compound, space group, method, electron effective mass [m_e]
InGaY₂N₄, "R3m, No. 160", DFT (PBEsol), 0.14